First-principles data

Within hybrid DFT (HSE06), a neutral Vac(Te) center (site 2 of 2) in La₄AsTe₃ (space group #166) (32-atom cell, from the pure elements) (remark: doubtful: it includes the strain energy of another functional's geometry) is found to have a formation energy of 4.19 eV. A neutral Vac(Mg) center (site 1 of 2) in Mg₃Pb₄S₇ (magnesium lead sulfide) (space group #166) (42-atom cell, from the pure elements) was studied in r2SCAN+rVV10 (remark: doubtful: it includes the strain energy of another functional's geometry), where its formation energy equals 4.30 eV. A neutral Vac(P) center (next to 4 S) in LaTl₂P₂S₇ (space group #12) (24-atom cell, from the pure elements) was studied in DFT (PBEsol), where its formation energy equals 3.05 eV. Within optB88-vdW, a neutral Ti-on-Ru antisite (next to 2 Al and 6 Ti) in Ti5Ru6Al (space group Immm) (24-atom cell, from the pure elements) (remark: doubtful: it includes the strain energy of another functional's geometry) is found to have a formation energy of 2.05 eV. A neutral Sb vacancy in ScSbO4 (space group I41md) (24-atom cell, from the pure elements) was studied in hybrid DFT (HSE06) (remark: doubtful: it includes the strain energy of another functional's geometry), where its formation energy equals 13.30 eV. A neutral Vac(As) center (4-fold site) in Y₂Ni₄ZnAs₃ (yttrium nickel zinc arsenide) (space group #115) (30-atom cell, from the pure elements) was studied in DFT (r2SCAN), where its formation energy equals 3.26 eV. A neutral Sn(Au) center (9-fold site) in Ba-Au-Al-Sn compound BaAu₂AlSn (space group #129) (30-atom cell, from the pure elements) was studied in PET-MAD-S 1.6 (machine-learned potential) (remark: doubtful: a label or description may not fit the structure that was computed), where its formation energy equals 0.70 eV. A neutral Vac(Ga) center (site 1 of 4) in Ga₄BAs₅ (space group #160) (40-atom cell, from the pure elements) was studied in DFT (PBEsol) (remark: doubtful: two programs disagree under PBEsol), where its formation energy equals 2.41 eV. A neutral As(Ni) center in nickeline (NiAs) (32-atom cell, Ni-rich) was studied in PET-OMat-S (machine-learned potential), where its formation energy equals 2.59 eV. Within SevenNet-l3i5 (machine-learned potential), a neutral V vacancy (site 1 of 5) in V14MoIr (space group P4/mmm) (32-atom cell, from the pure elements) is found to have a formation energy of 3.00 eV. Within hybrid DFT (HSE06), a neutral Al(As) center (next to 1 Al, 1 Ga and 2 In) in In₂GaAl₃As₆ (indium gallium aluminum arsenide) (space group #157) (36-atom cell, from the pure elements) (remark: doubtful: it includes the strain energy of another functional's geometry) is found to have a formation energy of 3.29 eV. Within DFT (r2SCAN), a neutral Vac(As) center in ThAsS (space group #129) (24-atom cell, from the pure elements) (remark: doubtful) is found to have a formation energy of 1.43 eV. A neutral Ag vacancy (site 3 of 3) in Ca2Ag4ZnGa3 (space group P-4m2) (30-atom cell, from the pure elements) was studied in hybrid DFT (HSE06) (remark: doubtful: it includes the strain energy of another functional's geometry), where its formation energy equals 0.38 eV. Within DFT (PBEsol), a neutral Pt(Zr) center (15-fold site) in Zr-Rh-Pt compound Zr₅Rh₂Pt (space group #69) (32-atom cell, from the pure elements) is found to have a formation energy of -0.91 eV. A neutral Vac(Ga) center (next to 7 Rh and 1 Ru) in Ru-Rh-Ga compound RuRh₂Ga₃ (space group #164) (36-atom cell, from the pure elements) was studied in DFT (r2SCAN), where its formation energy equals 2.18 eV. Within DFT (r2SCAN), a neutral In interstitial in InGaP2 (space group Cm) (32-atom cell, from the pure elements) is found to have a formation energy of 4.18 eV. A neutral Cᵢ center in Ni-Au compound NiAu₃ (space group #123) (32-atom cell, Au-rich) was studied in mBEEF (remark: doubtful: it includes the strain energy of another functional's geometry), where its formation energy equals 1.34 eV. Within r2SCAN+SOC, a neutral Al vacancy (site 2 of 2) in Ir5GaAl4 (space group P4/mmm) (40-atom cell, from the pure elements) (remark: doubtful) is found to have a formation energy of 1.67 eV. A neutral Vac(Nb) center in LiSc₂NbO₆ (lithium scandium niobium oxide) (space group #146) (40-atom cell, from the pure elements) was studied in WC (remark: doubtful: it includes the strain energy of another functional's geometry), where its formation energy equals 16.73 eV. Within hybrid DFT (HSE06), a neutral Zn(Mg) center (12-fold site) in Mg-Sc-Zn compound Mg₂ScZn (space group #99) (32-atom cell, from the pure elements) (remark: doubtful: it includes the strain energy of another functional's geometry) is found to have a formation energy of -0.16 eV. A neutral Vac(W) center (next to 8 Al and 4 Cu) in ordered W₁.₅Mo₀.₅CuAl₅ (space group #123) (32-atom cell, from the pure elements) was studied in hybrid DFT (HSE06) (remark: doubtful: it includes the strain energy of another functional's geometry), where its formation energy equals 2.11 eV. A neutral Cᵢ center in V₃P (vanadium phosphide) (space group #82) (32-atom cell, from the pure elements) was studied in r2SCAN+D3(BJ)-ATM, where its formation energy equals 1.01 eV. A neutral Vac(F) center (site 2 of 3) in AgCu₄F₈ (silver copper fluoride) (space group #12) (26-atom cell, from the pure elements) was studied in DFT (r2SCAN), where its formation energy equals 3.64 eV. A neutral Vac(Sc) center in Sc-Pd-Ag compound ScPdAg (space group #63) (36-atom cell, from the pure elements) was studied in DFT (PBEsol), where its formation energy equals 2.81 eV.